Simulation summary

r2SCAN+rVV10 gives the reaction MgCp2 → Mg(C5H5)* + C5H5* (dissociative adsorption) on bare monoclinic HfO2(-111) (simulation cell of area 1.31 nm²) a ZPE correction to the activation energy relative to the adsorbed state of -0.02 eV, a zero-point vibrational energy (ZPVE) correction to the transition state energy with respect to the isolated reactants of -0.01 eV, a ZPE(adsorbed pre-reaction complex) − ZPE(separated reactants) of 0.01 eV and a ZPE correction to the reaction energy, separated reactants to product of -0.01 eV.
transition-state theory with Eckart tunneling on r2SCAN-D4//ωB97X-D3(BJ) gives the gas-phase reaction of MoO2Br2 with CH3C(O)OH giving MoO2(CH3C(O)O)Br and HBr (remark: the same calculation in ωB97M-V missed its lab check on rates) a log10 k_HPL at 100 °C (k in cm³/molecule/s) of -18.9, a log10 k_HPL at 200 °C (k in cm³/molecule/s) of -18.1, a log10 k_HPL at 300 °C (k in cm³/molecule/s) of -17.5 and a log10 k_HPL at 400 °C (k in cm³/molecule/s) of -17.1.